Calculated properties

1. (100)-oriented AlN$_{4}$Ti$_{3}$ surface (Pm$\bar{3}$m), Ti$_{2}$N$_{2}$-terminated, with AlTiN$_{2}$ beneath: r2SCAN work function 2.46 eV
2. (010)-oriented Er$_{2}$InNi$_{2}$ surface (Cmmm), In-terminated, with Er beneath: r2SCAN work function 4.15 eV
3. (110)-oriented Cu$_{2}$MgSnTe$_{4}$ surface (I$\bar{4}$2m), MgSnTe$_{2}$-terminated, with Cu$_{2}$Te$_{2}$ beneath, from the bulk band edges: HSE06 electron affinity 4.45 eV
4. CuPrSi (P6$_{3}$/mmc), neutral copper-site vacancy (V$_{\mathrm{Cu}}$), under copper-rich conditions: r2SCAN unrelaxed formation energy 1.36 eV, change of net moment without 4f moments 0.0 μB
5. hafnium disulfide (HfS$_{2}$) (Fd$\bar{3}$m), europium at the hafnium position (Eu$_{\mathrm{Hf}}$), under the most favorable growth conditions for the defect: r2SCAN with HSE06 band edges (remark: further charges may be stable) formation energy with Fermi level in mid gap 1.53 eV
6. monoclinic zirconia (P2$_{1}$/c), lanthanum-lanthanum pair (La$_{\mathrm{Zr}}$–La$_{\mathrm{Zr}}$): r2SCAN (remark: the host may rearrange around La_Zr–La_Zr(0)) binding energy (positive if they attract) (La_Zr(0) + La_Zr(0) → La_Zr–La_Zr(0)) 0.59 eV
7. (211)-oriented BrGa$_{3}$Li$_{4}$O$_{12}$Si$_{3}$ sodalite surface, O-terminated, with O, half a plane of Li, Li (out of LiO) and GaSiO beneath, from the bulk band edges: HSE06 ionization potential 8.49 eV
8. CdCu$_{2}$S$_{3}$SeSi (Cm), fluorine at the sulfur position (F$_{\mathrm{S}}$), Wyckoff position 4b at (0.36, 0.28, 0.23): r2SCAN with HSE06 band edges (remark: further charges may be stable) transition level above valence band (+1/-1) 1.84 eV, transition level below conduction band (+1/-1) 0.25 eV
9. (101)-oriented K2NiF4-type Ba$_{2}$O$_{4}$Zr surface, terminated by half a plane of O, with Ba beneath, from the bulk band edges: r2SCAN electron affinity 0.70 eV
10. monoclinic As2Se3 (P21/c), (021) surface, ending in half a plane of Se over 2 As (out of As3Se2), Se (out of AsSe), AsSe (out of As2Se), Se, Se, As, half a plane of Se and 2 Se, from the bulk band edges: r2SCAN+rVV10 electron affinity 3.89 eV
11. (112)-oriented As$_{4}$La$_{2}$Rh$_{3}$Ru surface (P$\bar{4}$m2), RhAs-terminated, with La$_{2}$RuRhAs$_{2}$ beneath: r2SCAN outer atoms move out from slab middle (As) -0.23 Å, outer atoms move out from slab middle (Rh) -0.32 Å
12. (011)-oriented As$_{2}$MoV surface (Pmc2$_{1}$), As-terminated, with As and VMo beneath: r2SCAN work function 4.78 eV